Simulation summary

r²SCAN gives a (100) film of MoFePtNi (about 7 Å thick, with Cr for the outermost Fe) (remark: doubtful) a magnetic moment per atom of 0.61 μB/atom.
r2SCAN+D3(BJ) gives a sheet of Sn2PtS6 [C2/m] (2 layers) a calculated minimum direct band gap of 1.982 eV.
LDA predicts that IrRhZnSi [No. 216] has a DOS within ~0.4 eV of EF of 0.457 states/eV per atom.
GGA-PBEsol predicts that a (110) thin film of Ir5CoAl4 (about 8 Å thick, with Ni for the outermost Co) has a work function φ of 5.08 eV.
r²SCAN predicts that a copper dopant on a titanium site in L12 TiPd3 [No. 221] (1 in 8) has a DOS within ~0.4 eV of EF of 0.405 states/eV per atom.
r²SCAN predicts that the (11-20) surface plane of MgCuAs [No. 156] (4.1 Å film) has an ionization energy of 4.78 eV.
HSE predicts that Zn4Cd2SnO8 [I4/mmm] has a D_calc of 6.778 g/cm3, an average distance from each atom to its closest neighbor of 2.154 Å, a unit-cell parameter a of 6.338 Å, a lattice parameter c of 8.942 Å, a Cd–neighbour distance averaged over the 6 closest atoms of 2.244 Å and a Zn–neighbour distance averaged over the 6 closest atoms of 2.244 Å.
r2SCAN+SOC gives the (10-11) surface plane of Pd6AuIn8 [No. 148] (12.5 Å film) (remark: doubtful: it includes the strain energy of another functional's geometry) a surface formation energy of 1.08 J m⁻².
r²SCAN predicts that a neutral silicon antisite on the nickel site in TaNiSi [No. 62] (24-atom cell, from the pure elements) has a formation energy of 1.24 eV.
OFR2 predicts that a neutral copper antisite on the arsenic site (site 1 of 3) in Ca2Pt3CuAs4 [No. 115] (30-atom cell, from the pure elements) (remark: doubtful: it includes the strain energy of another functional's geometry) has a formation energy of 0.62 eV.
r2SCAN+SOC gives Al substituting for Mg in Mg3Zr4 [P63/m] (1 in 12) a DOS within ~0.4 eV of EF of 0.773 states/eV per atom.
r²SCAN predicts that a (010) film of Ca2VO4 (about 14 Å thick (on the ordered crystal's own axes), with Mg for the outermost Ca) has a calculated bandgap energy of 1.01 eV.
GGA-PBEsol predicts that a nitrogen dopant on a carbon site in Y2RuAgC [No. 123] (1 in 6) has a DOS within ~0.4 eV of EF of 0.431 states/eV per atom.
GGA-PBEsol predicts that LaPtAs [No. 109] has an elastic stiffness c33 of 215.8 GPa, an elastic stiffness c44 of 35.53 GPa, a VRH Poisson's ratio of 0.344, a longitudinal wave speed cL in a polycrystal of 4.108 km/s, a speed of sound (shear waves, polycrystal) of 2.003 km/s and an elastic-constant Debye temperature TD of 238.8 K.
GGA-PBEsol predicts that MnFe2Ni [No. 187] (remark: doubtful) has a lowest zone-center optical phonon frequency (negative if imaginary) of 129.1 cm⁻¹.
HSE predicts that In5AsSb4 [Cm] has a calculated minimum direct band gap of 0.208 eV.
HSE gives the (1 0 0) surface plane of KLiZnTe2 [No. 12] (12.0 Å film) an ionization energy of 4.65 eV.
PET-OMAD-S (machine-learned potential) predicts that an antimony dopant on a germanium site in CaAu2Ge2 [No. 139] (1 in 10) has a substitution energy of 0.22 eV.
r²SCAN gives the (1 1 0) surface plane of TiNbWAl [No. 216] (11.2 Å film) a work function φ of 4.56 eV.
r2SCAN+SOC predicts that a copper dopant on a gallium site in ordered LaIn0.5Ga0.5 [No. 123] (1 in 8) has a DOS within ~0.4 eV of EF of 0.643 states/eV per atom.
r²SCAN predicts that the (10-11) surface plane of RhPd4 [No. 166] (9.4 Å film) has a surface formation energy of 1.87 J m⁻².
r2SCAN+D3(BJ)-ATM+SOC predicts that RbLuPo2 [No. 166] has a cell volume per atom of 38.2 Å^3/atom.
EAM (force field) predicts that the (0 1 0) surface plane of TiMo3 [No. 71] (4.4 Å film) has a surface formation energy of 1.94 J m⁻².
SCAN predicts that an indium dopant on a tin site (next to 2 Ge and 2 Si) in Sn2GeSi9 [No. 1] (1 in 4) (remark: doubtful: it includes the strain energy of another functional's geometry) has a substitution energy of 0.24 eV.
GGA-PBEsol gives MgAuZn2 [I4/mmm] a DOS within ~0.4 eV of EF of 0.237 states/eV per atom.
SOGGA predicts that the (1 0 0) surface plane of RbMoPO5Cl [No. 129] (9.7 Å film) (remark: doubtful: it includes the strain energy of another functional's geometry) has a surface formation energy of 0.42 J m⁻².
r²SCAN gives Ag substituting for Mg in MgLa2GeO6 [R-3] (1 in 4) a unit-cell parameter a of 5.582 Å, a lattice parameter c of 13.40 Å, an average of the 6 shortest interatomic distances from the doping site of 2.203 Å and a change in average atomic volume of 2.698 %.
r2SCAN+D3(BJ) predicts that InAlS3 [Cmc21] has an electron effective mass m* of 0.37 mₑ.
HISS predicts that NbW3SSe7 [Pm] has a DOS within ~0.4 eV of EF of 0.258 states/eV per atom.
PBEsol+DMFT predicts that Fe5Si3 [No. 193] has a largest persistent d-electron local moment in the paramagnet of 1.066 μ_B and an instantaneous d-shell moment (maximum over sites) of 1.992 μ_B.
MS2 predicts that a neutral vacant scandium site in ScNi4Cu [No. 216] (24-atom cell, from the pure elements) (remark: doubtful: it includes the strain energy of another functional's geometry) has a formation energy of 5.33 eV.
r²SCAN gives a neutral vacant vanadium site in Ba2VN3 [No. 63] (36-atom cell) (remark: doubtful) a largest local magnetic moment (spin contribution) of 0.958 μ_B.